Sr$_{2}$NiCuSb$_{2}$ (space group P$\bar{6}$m2, No. 187), biaxially strained by +1.2% in the (0001) plane by HSE06 => calculated energy gap 0.00 eV
LaScSbTe (space group R3m) by r²SCAN => basal-plane resistivity scaling figure of merit (ρ$_{0λ}$) 21.61 10⁻¹⁶ Ω m², ρ$_{0λ}$ along c 18.62 10⁻¹⁶ Ω m²
FeNi$_{3}$ (space group I4/mmm, No. 139) by GGA-PBEsol => net magnetic moment μ 1.13 Bohr magnetons per atom; vs measured: FeNi3 (Cu3Au type, Pm-3m): saturation moment per atom 1.2 μB (ordered, approximate)
SiGe (space group I2$_{1}$2$_{1}$2$_{1}$, No. 24) by LDA => heat of formation 0.01 eV/atom
Cd$_{4}$SSe$_{3}$ (space group I$\bar{4}$2m, No. 121) by GGA-PBEsol => atomic volume 27.2 Å3/atom
Ga2Al5P4Sb3 (space group R3m) by GGA-PBEsol => Hill shear modulus 36.04 GPa, Hill Young's modulus E$_{H}$ 91.69 GPa, elastic tensor component C$_{11}$ 119.1 GPa, elastic tensor component C$_{12}$ 42.94 GPa, elastic tensor component C$_{13}$ 35.48 GPa, elastic tensor component C$_{33}$ 137.4 GPa
K$_{2}$AlF$_{6}$ (space group P$\bar{3}$m1, No. 164) by SevenNet-l3i5 (machine-learned potential) (remark: without LO-TO splitting) => maximum zone-center phonon frequency (no LO-TO splitting) 497 1/cm
LaMo$_{2}$Si$_{2}$C (space group P4/mmm, No. 123) by HSE06 => softest optical mode frequency at q = 0 (negative if unstable) 130.5 1/cm
LuTi$_{2}$Ga$_{4}$ (space group I4/mmm, No. 139) by GGA-PBEsol (remark: without LO-TO splitting) => maximum zone-center phonon frequency (no LO-TO splitting) 306 1/cm
La$_{5}$LiS$_{8}$ (space group I$\bar{4}$, No. 82) by mBEEF => atomic volume 23.9 Å3/atom
Ti6PdSb2 (space group P-62m) by PET-OMAD-S (machine-learned potential) => softest optical mode frequency at q = 0 (negative if unstable) 105.8 1/cm
Mg$_{5}$STe$_{4}$ (space group I$\bar{4}$, No. 82) by r²SCAN+rVV10 => calculated energy gap 3.04 eV
Pt$_{2}$AuCu$_{3}$ (space group P4/mmm, No. 123) by optPBE-vdW (remark: without LO-TO splitting) => maximum zone-center phonon frequency (no LO-TO splitting) 192 1/cm
TiTa3V2N6 (space group R32) by HSE03 => calculated energy gap 0.00 eV
BaCaCdS$_{3}$ (space group Cmcm, No. 63) by r²SCAN+D3(BJ) => calculated energy gap 2.71 eV
Sr$_{5}$EuMg$_{2}$Ag$_{4}$ (space group I4/mmm, No. 139) by r²SCAN => calculated energy gap 0.00 eV